Calculated properties

| formula | symmetry | method | V/N [Å³/atom] |
|---|---|---|---|
| monoclinic CoFeSe4 (cobalt iron selenide) | P21/c | r2SCAN meta-GGA | 16.5 |
| monoclinic ThTe2Se | P21/m | r2SCAN meta-GGA | 33.9 |